DFT results

compound, symmetry, method, remark, result
"cubic GaN (100)/cubic KMgF3 (100) heterojunction, coincidence cell 2", -, r2SCAN+rVV10 with HSE06 band edges, -, Ev(GaN) - Ev(KMgF3) 3.68 eV; Ec(GaN) - Ec(KMgF3) -3.12 eV
Cu3Au (111)/Ta2O5 (100), -, r2SCAN+rVV10, -, film–substrate separation 2.21 angstrom
cubic Cu (100) on cubic LuN (100), -, r2SCAN+rVV10, -, shortest interatomic distance across the interface 2.09 angstrom; interface dipole Δ 1.70 eV
"film of orthorhombic NiB (111) on rhombohedral LaCuO2 (01-12), coincidence cell 2", -, r2SCAN+rVV10 with HSE06 band edges, this method failed a lab check: a barrier's change between two metals on one substrate, n-type SBH 2.94 eV; p-type SBH 0.881 eV
cubic SrTe (100)/tetragonal TeO2 (101) heterojunction, -, r2SCAN+rVV10 with HSE06 band edges, -, Ev(SrTe) - Ev(TeO2) 2.50 eV; Ec(SrTe) - Ec(TeO2) 0.573 eV
AlSiCN, P3m1, G0W0 from r2SCAN, -, theoretical spin-orbit-corrected G0W0 minimum direct gap 5.83 eV; theoretical difference between the direct and fundamental band gaps (G0W0+SOC) 0.91 eV
"NaTaO3/KTaO3 heterojunction, strained to K0.5Ag0.5TaO3 (001)", -, a dielectric-dependent hybrid+SOC, -, Ev(NaTaO3) - Ev(KTaO3) 0.00474 eV; theoretical bandgap of NaTaO3 4.17 eV; theoretical bandgap of KTaO3 3.81 eV
film of hexagonal YGa2 (10-11) on cubic BAs (110), -, r2SCAN+rVV10 with HSE06 band edges, this method failed a lab check: a barrier's change between two metals on one substrate, n-type SBH 1.44 eV; p-type SBH 0.315 eV
Y2Hf2N3, C2/m, r2SCAN, -, calculated density 9.03 g/cc; energy relative to competing phases 45 meV/atom; cohesive energy Ec 6.72 eV atom⁻¹; N(EF) 0.29 per eV per atom
chalcopyrite CuAlTe2, -, "an optimally tuned hybrid (PBE-based, with a spin-orbit correction)", -, theoretical lowest direct band gap minus fundamental band gap from the optimally tuned hybrid 0.00 eV
film of hexagonal Nd (0001) on monoclinic Ag2SiS3 (10-1), -, r2SCAN+rVV10 with HSE06 band edges, this method failed a lab check: a barrier's change between two metals on one substrate; 4f levels left out, n-type SBH 0.654 eV; p-type SBH 1.85 eV
film of cubic Au (110) on orthorhombic NdScO3 (001), -, r2SCAN+rVV10 with HSE06 band edges, this method failed a lab check: a barrier's change between two metals on one substrate; 4f levels left out, n-type SBH 3.90 eV; p-type SBH 2.22 eV
rhombohedral SrNiF6 (10-10)/rhombohedral LaCuO2 (01-12) heterojunction, -, r2SCAN+rVV10 with HSE06 band edges, -, Ev(SrNiF6) - Ev(LaCuO2) -2.71 eV; Ec(SrNiF6) - Ec(LaCuO2) -2.69 eV
P4/mmm MnPt(001) on Pm-3m CsPbBr3(100), -, r2SCAN+rVV10 with HSE06 band edges, this method failed a lab check: a barrier's change between two metals on one substrate, p-type SBH 0.0947 eV
rhombohedral Ti2O3 (01-12) on monoclinic AlGa3N4 (010) [wurtzite (11-20)], -, r2SCAN+rVV10, -, shortest interatomic distance across the interface 1.85 angstrom; interface dipole Δ -0.520 eV
orthorhombic LaGaO3 (100) on orthorhombic NdScO3 (100), -, r2SCAN+rVV10, -, interfacial work of separation 3.11 J m-2; shortest interatomic distance across the interface 1.97 angstrom; interface dipole Δ 0.257 eV